DFT results

compound	space group	case	method	remark	result
NH₂/NH-terminated β-Si₃N₄(0001) (6.0 NH₂ nm⁻², 6.0 NH nm⁻²)	-	band of the scissor of NH2 bonded to Si (4 modes per cell) at the reacting site before the step N-H* + SiMe3(NMe2) → N-SiMe2(NMe2)* + CH4, simulation cell of 1.5 nm²	r2SCAN+rVV10	such values missed their lab check in r2SCAN+rVV10	intensity-weighted ⟨ν̃_harm⟩ 1529 1/cm; harmonic frequency with H replaced by D 1144 1/cm
OH-terminated α-cristobalite SiO₂(101) with 4.9 single Si-OH groups per nm²	-	band of the antisymmetric In-C stretch of CH3 bonded to In (one mode per cell) at the reacting site after the step O-H* + InMe3 → O-InMe2* + CH4, simulation cell of 1.6 nm²	r2SCAN+rVV10	such values missed their lab check in r2SCAN+rVV10; the product may have lower forms	vibrational frequency in the harmonic approximation 535 1/cm; harmonic frequency with H replaced by D 492 1/cm
zinc-blende ZnS	F-43m	Na on Zn's site next to interstitial H, charge 0, C3v symmetry, local vibrational mode: the 2nd highest of 8, a bend or wag of H across its bond to S, 2-fold degenerate	DFT (r2SCAN)	-	vibrational frequency in the harmonic approximation 519 1/cm; ω_harm (64-site cell, 1 k-point) 503 1/cm
H-passivated Si(001)-2×1	-	band of the bend of GeH bonded to three Si (2 modes per cell) at the reacting site before the step BH3(g) + H* → BH2* + H2(g) (at a surface Ge atom next to Si), simulation cell of 2.4 nm²	rev-vdW-DF2	-	intensity-weighted ⟨ν̃_harm⟩ 540 1/cm
(1̄11) facet of monoclinic HfO₂ hydroxylated to 2.3 terminal and 2.3 bridging OH sites per nm²	-	band of the O-H stretch of hydrogen-bonded OH bonded to two Hf (the lower in wavenumber of 2 such; one mode per cell) at the reacting site after the step O-H* + HfI4 → O-HfI3* + HI, simulation cell of 1.3 nm²	rev-vdW-DF2	such values missed their lab check in r2SCAN+rVV10; the product may have lower forms	vibrational frequency in the harmonic approximation 2824 1/cm
β-Ga2O3	C2/m	C on O's site next to Ge on Ga's site, charge -1, at a 4-fold site of O and a 4-fold site of Ga, Cs symmetry, local vibrational mode: the only one, mainly a stretch of Ge-C	PBEsol at r2SCAN's lattice	its lab check passed, but had no case like this	vibrational frequency in the harmonic approximation 926 1/cm
gaseous IrS2	-	name: iridium disulfide	ωB97X-D3(BJ)	-	harmonic frequency 1 of 3 (lowest to highest) 122 1/cm; harmonic frequency 2 of 3 (lowest to highest) 554 1/cm; harmonic frequency 3 of 3 (lowest to highest) 564 1/cm
OH-terminated α-Al₂O₃(0001) with 15.3 bridging OH nm⁻²	-	band of the O-H stretch of weakly hydrogen-bonded OH bonded to two Al (one mode per cell) at the reacting site after the step O-H* + O-HfCl3* → (O)2HfCl2* + HCl (earlier: HfCl4 binds at O-H and loses Cl as HCl), simulation cell of 1.4 nm²	rev-vdW-DF2	such values missed their lab check in r2SCAN+rVV10; the product may have lower forms	vibrational frequency in the harmonic approximation 3464 1/cm
4H-SiC	-	nearest-neighbor As(Si)–Mg(Si) pair, 4H polytype, charge +1, Cs symmetry, local vibrational mode: the highest of 4, mostly of atoms other than the defect's Mg, in a phonon gap	DFT (r2SCAN)	its lab check passed, but had no case like this	vibrational frequency in the harmonic approximation 700 1/cm; ω_harm (²⁶Mg substituted for ²⁴Mg at the defect Mg) 698 1/cm; harmonic LVM frequency ω with ¹³C instead of ¹²C at one C neighbor 2.07 Å from the defect Mg atom 681 1/cm
gaseous SnCl3⁻	-	singlet, anion of: tin trichloride	ωB97X-D3(BJ)	-	harmonic frequency 1 of 6 (lowest to highest) 98 1/cm; harmonic frequency 2 of 6 (lowest to highest) 100 1/cm; harmonic frequency 3 of 6 (lowest to highest) 125 1/cm; harmonic frequency 4 of 6 (lowest to highest) 282 1/cm; harmonic frequency 5 of 6 (lowest to highest) 283 1/cm; harmonic frequency 6 of 6 (lowest to highest) 313 1/cm
gaseous V(OH)⁻	-	quartet, anion of: hydroxovanadium	ωB97X-D3(BJ)	-	harmonic frequency 1 of 3 (lowest to highest) 545 1/cm; harmonic frequency 2 of 3 (lowest to highest) 591 1/cm; harmonic frequency 3 of 3 (lowest to highest) 3843 1/cm
clean GaN(0001)-2×2 with Ga adatoms	-	band of the antisymmetric stretch of H bonded to two Ga (mixed with the symmetric stretch of H bonded to two Ga; one mode per cell) at the reacting site after the step H2(g) → H* + H* (at an adatom and the nearest rest atom (bare Ga and bare Ga)), simulation cell of 1.0 nm²	r2SCAN+rVV10	the product may have lower forms	vibrational frequency in the harmonic approximation 1351 1/cm; harmonic frequency with H replaced by D 956 1/cm